Simulation summary

* electron-attachment-induced fragmentation of vapor-phase RhO<sub>2</sub> into RhO⁻ and neutral O: CCSD(T)//ωB97X-D3(BJ) (remark: not checked against measurements; some of this molecule's thresholds have a large triples correction; spin-contaminated) thermochemical threshold at 0 K 3.13 eV
* gas-phase ion-pair formation e⁻ + GeCl4(NMe3) → GeCl3(NMe3)⁺ + Cl⁻ + e⁻: r2SCAN-D4//ωB97X-D3(BJ) (remark: not checked against measurements) thermochemical threshold at 0 K 5.60 eV
* the gas-phase dissociative electron attachment e⁻ + SiF3(O2CH) → SiF3 + O2CH⁻: B2GP-PLYP-D3(BJ)//ωB97X-D3(BJ) (remark: not checked against measurements) thermochemical threshold at 0 K 1.92 eV
* gas-phase dissociative ionization e⁻ + MgH(vinyl) → MgH + C2H3⁺ + 2 e⁻: r2SCAN-D4//ωB97X-D3(BJ) (remark: not checked against measurements) thermochemical threshold at 0 K 11.52 eV
* InH<sub>2</sub>⁻ formation from gaseous InH<sub>2</sub>(PH<sub>3</sub>) by electron-induced dipolar dissociation with loss of PH<sub>3</sub>⁺: PBE0-D3(BJ)//ωB97X-D3(BJ) (remark: not checked against measurements) thermochemical threshold at 0 K 8.79 eV
* gas-phase EI fragmentation TaCl(NH<sub>2</sub>) + e⁻ → [Ta(NH<sub>2</sub>)]⁺ + Cl + 2e⁻: ωB97M-V//ωB97X-D3(BJ) (remark: not checked against measurements; a ground state's spin is unsure; spin-contaminated) thermochemical threshold at 0 K 12.02 eV
* gas-phase dissociative ionization e⁻ + SnMe3(Me-amd) → SnMe3⁺ + Me-amd + 2 e⁻, Me-amd: N,N'-dimethylacetamidinato: B2GP-PLYP-D3(BJ)//ωB97X-D3(BJ) (remark: not checked against measurements) thermochemical threshold at 0 K 9.58 eV
* the gas-phase dissociative ionization e⁻ + InMe2(NH2) → InMe2⁺ + NH2 + 2 e⁻: r2SCAN-D4//ωB97X-D3(BJ) (remark: not checked against measurements) thermochemical threshold at 0 K 8.94 eV
* the gas-phase dissociative ionization e⁻ + GeF4(NH3) → GeF4⁺ + NH3 + 2 e⁻: r2SCAN-D4//ωB97X-D3(BJ) (remark: not checked against measurements) thermochemical threshold at 0 K 15.08 eV
* gas-phase dissociative electron attachment e⁻ + ZnMeF → ZnF + CH3⁻: CCSD(T)//ωB97X-D3(BJ) (remark: not checked against measurements) thermochemical threshold at 0 K 3.29 eV
* gas-phase dissociative electron attachment e⁻ + SiF(OMe) → SiF + OCH3⁻: B2GP-PLYP-D3(BJ)//ωB97X-D3(BJ) (remark: not checked against measurements) thermochemical threshold at 0 K 3.47 eV
* gas-phase ion-pair formation e⁻ + Sn(OH)(dmamp) → Sn(OH)⁻ + dmamp⁺ (rearranged) + e⁻, dmamp: 1-dimethylamino-2-methyl-2-propoxo: r2SCAN-D4//ωB97X-D3(BJ) (remark: not checked against measurements) thermochemical threshold at 0 K 7.94 eV
* gas-phase ion-pair formation e⁻ + TaCl(NMe2) → TaCl⁺ + NMe2⁻ + e⁻: PBE0-D3(BJ)//ωB97X-D3(BJ) (remark: not checked against measurements; a ground state's spin is unsure) thermochemical threshold at 0 K 11.17 eV
* gas-phase ion-pair dissociation e⁻ + HfOBr<sub>2</sub> → HfBr<sub>2</sub>⁺ + O⁻ + e⁻: CCSD(T)//ωB97X-D3(BJ) (remark: not checked against measurements) thermochemical threshold at 0 K 13.44 eV
* reaction MoHF(g) + e⁻ → MoF(g) + H⁻(g): ωB97M-V//ωB97X-D3(BJ) (remark: not checked against measurements) thermochemical threshold at 0 K 1.83 eV
* gas-phase dissociative electron attachment e⁻ + IrCp(CO)(NCMe) → Ir(CO)(NCMe) + Cp⁻, NCMe: acetonitrile: r2SCAN-D4//ωB97X-D3(BJ) (remark: not checked against measurements) thermochemical threshold at 0 K 1.36 eV
* gas-phase ion-pair formation e⁻ + BMe(PH3) → B(PH3)⁺ + CH3⁻ + e⁻: r2SCAN-D4//ωB97X-D3(BJ) (remark: not checked against measurements; a ground state's spin is unsure) thermochemical threshold at 0 K 11.12 eV
* gas-phase dissociative electron attachment e⁻ + B(iPr)Cl2 → B(iPr)Cl + Cl⁻: B2GP-PLYP-D3(BJ)//ωB97X-D3(BJ) (remark: not checked against measurements) thermochemical threshold at 0 K 1.64 eV
* gas-phase dissociative ionization e⁻ + 1-C4H8 → CH3CH2CHCH + H⁺ + 2 e⁻, parent molecule: 1-butene: ωB97M-V//ωB97X-D3(BJ) thermochemical threshold at 0 K 18.18 eV
* gas-phase ion-pair formation e⁻ + dmamp → (CH3)2NCH2C(CH3)2⁺ (rearranged) + O⁻ + e⁻, parent molecule: 1-dimethylamino-2-methyl-2-propoxyl radical: ωB97M-V//ωB97X-D3(BJ) (remark: not checked against measurements) thermochemical threshold at 0 K 7.90 eV
* gas-phase DI process e⁻ + GeH(SiH<sub>3</sub>) → 2e⁻ + GeH⁺ + SiH<sub>3</sub>: CCSD(T)//ωB97X-D3(BJ) (remark: not checked against measurements) thermochemical threshold at 0 K 10.18 eV
* electron-attachment-induced fragmentation of vapor-phase PO<sub>2</sub>(OH) into PO(OH)⁻ and neutral O: r2SCAN-D4//ωB97X-D3(BJ) (remark: not checked against measurements) thermochemical threshold at 0 K 4.65 eV
* gas-phase ion-pair formation e⁻ + AlMe3(CO) → AlMe2(CO)⁺ + CH3⁻ + e⁻: B2GP-PLYP-D3(BJ)//ωB97X-D3(BJ) (remark: not checked against measurements) thermochemical threshold at 0 K 9.19 eV
* gas-phase ion-pair dissociation e⁻ + IrOF<sub>3</sub> → IrOF<sub>2</sub>⁺ + F⁻ + e⁻: B2GP-PLYP-D3(BJ)//ωB97X-D3(BJ) (remark: not checked against measurements) thermochemical threshold at 0 K 9.91 eV
* electron-attachment-induced fragmentation of vapor-phase TiCl<sub>2</sub>Br<sub>2</sub> into TiClBr<sub>2</sub>⁻ and neutral Cl: ωB97M-V//ωB97X-D3(BJ) (remark: not checked against measurements; unsure, as CCSD(T) disagrees) thermochemical threshold at 0 K 1.23 eV
* the gas-phase dissociative electron attachment e⁻ + RuHF → RuF + H⁻: CCSD(T)//ωB97X-D3(BJ) (remark: not checked against measurements; a ground state's spin is unsure) thermochemical threshold at 0 K 2.14 eV
* the gas-phase dissociative electron attachment e⁻ + OsOF3 → OsOF2 + F⁻: B2GP-PLYP-D3(BJ)//ωB97X-D3(BJ) (remark: not checked against measurements) thermochemical threshold at 0 K 0.15 eV
* gas-phase dissociative ionization e⁻ + AlCpCl → AlCl + Cp⁺ + 2 e⁻: PBE0-D3(BJ)//ωB97X-D3(BJ) (remark: not checked against measurements) thermochemical threshold at 0 K 9.99 eV
* the gas-phase ion-pair formation e⁻ + GeMe(OH)3 → Ge(OH)3⁻ + CH3⁺ + e⁻: B2GP-PLYP-D3(BJ)//ωB97X-D3(BJ) (remark: not checked against measurements) thermochemical threshold at 0 K 10.77 eV
* the gas-phase dissociative electron attachment e⁻ + MoCp(NH2) → Mo(NH2)⁻ + Cp: PBE0-D3(BJ)//ωB97X-D3(BJ) (remark: not checked against measurements) thermochemical threshold at 0 K 3.34 eV
* electron-attachment-induced fragmentation of vapor-phase CoOF into CoF⁻ and neutral O: B2GP-PLYP-D3(BJ)//ωB97X-D3(BJ) (remark: not checked against measurements) thermochemical threshold at 0 K 3.20 eV
* gas-phase dissociative ionization e⁻ + SiI(OMe)3 → Si(OMe)3 + I⁺ + 2 e⁻: ωB97M-V//ωB97X-D3(BJ) (remark: not checked against measurements) thermochemical threshold at 0 K 13.95 eV